[LDA] CsKIn2F6 [R3], +2.4% isotropic strain within the (10-10) plane (remark: doubtful): electron band mass = 0.64 m_0
[PBEsol] brannerite-type ZnV2O6, +3% isotropic strain within the (010) plane (remark: doubtful): electron band mass = 1.62 m_0
[rVV10] C5H8F4N2O [C2/c], +1.5% biaxial strain in the (001) plane (remark: doubtful): electron band mass = 2.91 m_0
[r2SCAN+D3(BJ)] SnH2F2 [C2/c], external pressure of 2 GPa (remark: doubtful): electron band mass = 0.82 m_0
[HSEsol] K3SeO4F [P-43m], on the lattice of K3TeO4F: electron band mass = 0.56 m_0
[r2SCAN+SOC] Be2Zn3S3Te2 [R3m], [0001]–[1-100] shear strain: +1.8%: electron band mass = 0.23 m_0
[r2SCAN+rVV10] CdAt2 [I-42d]: electron band mass = 0.24 m_0
[HSE06] Cs2SnF4I2 [I4/mmm]: electron band mass = 0.49 m_0
[PBEsol] AgCdSbS4 [I-4], on the lattice of AgCdPS4: electron band mass = 0.22 m_0
[rVV10] C4H6N2S2Sn [Pmmn], at 4 GPa: electron band mass = 0.86 m_0
[EV93] CaGa4O7 [C2/c], ε_[010] = +0.5%, uniaxial: electron band mass = 0.39 m_0
[r2SCAN+D3(BJ)] MgGeO3 [P2_1/m], external pressure of 1 GPa: electron band mass = 0.38 m_0
[LDA] ordered Ga0.5Al0.5P [P3m1], ε_biax = +2% in the (0001) plane, all other strains zero: electron band mass = 0.14 m_0
[r2SCAN+D3(BJ)] SrPtO3 [P6_322] (remark: doubtful: the result may have an error that comes from the set-up or the analysis): electron band mass = 1.59 m_0
[PBEsol] CaInSbSe [R3m]: electron band mass = 0.06 m_0
[EV93] In2Ga2SSe3 [Pm]: electron band mass = 0.21 m_0
[HSE06] ZrTiO4 [P-421m], -1% uniaxial strain along [001] (remark: doubtful): electron band mass = 1.17 m_0
[r2SCAN] Pb2HgTe2Cl2 [C2/m] (remark: doubtful): electron band mass = 0.36 m_0
[HLE17] Sn3PtS7Te [R3m] (remark: doubtful): electron band mass = 0.59 m_0
[WC] Sr2CdH6 [P-3m1]: electron band mass = 0.34 m_0
[TASK] Hg2Zn3S2Se3 [Imm2]: electron band mass = 0.15 m_0
[r2SCAN] InO [Immm]: electron band mass = 0.15 m_0
[PBEsol] SrTaNO2 [Pmc2_1], ε_[010] = +2%, uniaxial: electron band mass = 0.55 m_0
[HSE06] CrFCl2 [Immm], -1% isotropic strain within the (001) plane (remark: doubtful: the k-points may have missed a band edge, or a crossing of bands): electron band mass = 1.10 m_0